Calculated properties

Formula & Space group & Case & Method & Remark & Result \\
\hline
monoclinic La$_{4}$Te$_{2}$SeS & P2/m, monoclinic & selenium-site iodine, 1 out of 4 & r2SCAN+D3(BJ) & doubtful: the average over energy may be far from the value at the Fermi level itself, and can even change the other way & average DOS within approximately ±0.4 eV of the Fermi level 0.542 states/eV per atom \\
trigonal intermetallic Sc$_{3}$Pd$_{2}$Ni & P$\bar{3}$m1, trigonal & (10$\bar{1}$0) slab, 7.9 Å thick film & DFT-HSE06 & - & vacuum work function 3.2 eV \\
tetragonal intermetallic Pt$_{5}$Cu$_{4}$ & I4/mmm, tetragonal & (1 0 0) slab, 4.0 Å thick film & MACE-MPA-0 (machine-learned potential) & - & surface energy σ 1.6 J/m^2 \\
rhombohedral intermetallic Mo$_{2}$Ru$_{5}$ & R$\bar{3}$m, rhombohedral & ruthenium-site gold (site 3 of 3), dopant: Au, 5% & DFT (LDA) & - & average DOS within approximately ±0.4 eV of the Fermi level 1.131 states/eV per atom \\
triclinic intermetallic Ti$_{3}$NbMo$_{2}$Al$_{4}$ & P1, triclinic & - & DFT-PBEsol & - & volume per atom 16 Å^3/atom \\
Sr2BiNbO6 & R3 & neutral O vacancy (4-fold site), 30-atom cell & DFT-PBEsol & - & median ħω of optical transitions 5.335 eV \\
BaCa2Ti2H14 & I4/mmm & neutral H vacancy (4-fold site), 38-atom cell & AM05 & - & total magnetic moment per cell 0.999 Bohr magnetons; largest atomic spin magnetic moment 0.333 Bohr magnetons \\
rhombohedral Cd$_{2}$Al$_{3}$InO$_{8}$ (cadmium aluminum indium oxide) & R$\bar{3}$m, rhombohedral & - & DFT-HSE06 & - & volume per atom 11 Å^3/atom \\